DFT results

formula & symmetry & method & width of the transparency window above the lowest plasmon [eV] & width of the photon-energy range with indefinite permittivity [eV] & metric chroma (C*) & color coordinate L* & a* (redness/greenness) & color coordinate b* \\
\hline
Ca9Pd & R-3, rhombohedral & r2SCAN & 0.00 & 0.00 & 9 & 90 & -2 & 8 \\
Sc17CO6N10 & C2/m, monoclinic & r2SCAN & 0.05 & 0.00 & 21 & 36 & 17 & -14 \\
CaInO2 & R-3m & r2SCAN & 2.75 & 1.10 & 8 & 41 & -2 & -7 \\
Y2ZrN3 & C2/m, monoclinic & r2SCAN & 0.71 & 0.00 & 52 & 34 & 46 & -24 \\
Li2Ca6Sc4O11 & P-3m1 & r2SCAN & 0.00 & 0.09 & 34 & 34 & 29 & 17 \\
Sr3YO4 & Pm-3m, cubic & r2SCAN & 2.85 & 0.00 & 63 & 42 & 38 & 49 \\
Cu2ZnBeTe4 & I-42m, tetragonal & r2SCAN+rVV10 & 0.36 & 0.00 & 28 & 36 & 26 & -13 \\
LuSc2Se6 & P-3m1, trigonal & r2SCAN+rVV10 & 0.00 & 0.08 & 3 & 59 & -2 & 3 \\